Calculated properties

formula	system	theory	remark	result
bare CoSi2(111) slab with a Si-Co-Si top trilayer	reaction Hf(NMe2)4 → Hf(NMe2)3* + NMe2* (Hf(NMe2)4 = tetrakis(dimethylamido)hafnium) at a full inhibitor layer of butanethiol (bound by BuSH → C4H9S* + H*; 3.6 per nm²), 1.10 nm² periodic slab, gas held at 10 Pa	transition-state theory on r2SCAN+rVV10	not checked against measurements; a surface atom is drawn up, over an unknown barrier; from a constrained structure, not a true saddle; with estimated vibrations	log10 A (s⁻¹), reaction from the adsorbed state, 250 °C 7.4; log10 of the rate constant from the adsorbed state in s⁻¹ at 250 °C -43.3
NH2/NH-terminated amorphous Si3N4 (4.3 NH2/nm², 4.3 NH/nm²)	reaction N-[C6H12BO2]* + Ru(EtCp)2 → N-Ru(EtCp)* + [C6H12BO2]EtCp (Ru(EtCp)2 = bis(ethylcyclopentadienyl)ruthenium) at a full inhibitor layer of pinacolborane (bound by HBpin + H* → BC6H12O2* + H2; 1.7 per nm²), 1.16 nm² periodic slab, gas held at 10 Pa	transition-state theory on r2SCAN+rVV10	not checked against measurements; from a constrained structure, not a true saddle; its edge-sharing tetrahedra may be unusually reactive; one patch of a glass that a learned potential made; the slab has a lower form; with estimated vibrations	log10 A (s⁻¹), reaction from the adsorbed state, 250 °C 12.9; log10 of the rate constant from the adsorbed state in s⁻¹ at 250 °C -46.3
bare (0001) face of ruthenium	reaction [C4H11O3Si]* + HfCl4 → Cl* + [C4H11O3Si]HfCl3* at a full inhibitor layer of butyltrihydroxysilane (bound by Si(nBu)(OH)3 → SiC4H11O3* + ½ H2; 5.1 per nm²), less one molecule per cell,, 1.57 nm² periodic slab, gas held at 10 Pa	transition-state theory on r2SCAN+rVV10	not checked against measurements; a higher saddle may lie on the way; from a constrained structure, not a true saddle; the reference layer relaxed to a lower form; the top may be a constrained point on the way into the layer; with estimated vibrations	log10 A (s⁻¹), reaction from the adsorbed state, 250 °C 12.1; log10 of the rate constant from the adsorbed state in s⁻¹ at 250 °C 6.0
bare W(110)	reaction [C4H9S]* + ZrCp(NMe2)3 → NMe2* + [C4H9S]Zr(C5H5)(NMe2)2 (ZrCp(NMe2)3 = (cyclopentadienyl)tris(dimethylamido)zirconium) at a full inhibitor layer of butanethiol (bound by BuSH → C4H9S* + ½ H2; 6.1 per nm²), less one molecule per cell,, 1.48 nm² cell, gas at 10 Pa	transition-state theory on r2SCAN+rVV10	not checked against measurements; from a constrained structure, not a true saddle; the reference layer relaxed to a lower form; with estimated vibrations	log10 A (s⁻¹), reaction from the adsorbed state, 250 °C 8.0; log10 of the rate constant from the adsorbed state in s⁻¹ at 250 °C -51.3
bare TiN(100)	reaction [C4H7O2]* + MoCl5 → Cl* + [C4H7O2]MoCl4* at a full inhibitor layer of butanoic acid (bound by nPrCOOH → C4H7O2* + ½ H2; 5.6 per nm²), less one molecule per cell,, 1.78 nm² cell, gas at 10 Pa	transition-state theory on r2SCAN+rVV10	not checked against measurements; from a constrained structure, not a true saddle; the adsorbed precursor is ionized, so this holds only at about one per cell; the top lies beyond the product, and no barrier on the way was located; with estimated vibrations	log10 A (s⁻¹), reaction from the adsorbed state, 400 °C 10.8
bare (111) face of copper	reaction [C2HN3]H* + RuO4 → [C2HN3]ORuO2(OH)* at a full inhibitor layer of 1,2,4-triazole (bound by triazole → C2H2N3* + ½ H2; 5.4 per nm²), 1.48 nm² periodic slab, gas held at 10 Pa	transition-state theory on r2SCAN+rVV10	not checked against measurements; from a constrained structure, not a true saddle; with estimated vibrations	log10 A (s⁻¹), reaction from the adsorbed state, 250 °C 11.6; log10 of the rate constant from the adsorbed state in s⁻¹ at 250 °C 0.0
disordered RuO2 layer on Ru(0001), with 3.8 OH per nm² (a model of ruthenium's native oxide)	reaction O-H* + Ru(tmm)(CO)3 → O-Ru(CO)3(tmm·H)* (Ru(tmm)(CO)3 = tricarbonyl(trimethylenemethane)ruthenium) at a full inhibitor layer of butylphosphonic acid (bound by BuPO3H2 + OH* → PC4H10O3* + H2O; 3.8 per nm²), less one molecule per cell,, 1.57 nm² periodic slab, gas held at 10 Pa	transition-state theory on r2SCAN+rVV10	not checked against measurements; a surface atom is drawn up, over an unknown barrier; from a constrained structure, not a true saddle; one patch of a glass that a learned potential made; the reference layer relaxed to a lower form; with estimated vibrations	log10 A (s⁻¹), reaction from the adsorbed state, 250 °C 12.4; log10 of the rate constant from the adsorbed state in s⁻¹ at 250 °C -22.2
methylated amorphous SiO2 (a model of SiOCH), with 2.8 Si-CH3 and 1.4 OH per nm²	reaction O-H* + SiH(NMe2)3 → O-SiH(NMe2)2* + HNMe2 (SiH(NMe2)3 = tris(dimethylamino)silane) at a full inhibitor layer of (dimethylamino)trimethylsilane (bound by SiMe3(NMe2) + H* → SiC3H9* + C2H7N; 0.7 per nm²), 1.45 nm² cell, gas at 10 Pa	transition-state theory on r2SCAN+rVV10	not checked against measurements; one patch of a glass that a learned potential made; the slab may have a lower form; with estimated vibrations	log10 A (s⁻¹), reaction from the adsorbed state, 250 °C 11.1; log10 of the rate constant from the adsorbed state in s⁻¹ at 250 °C -8.5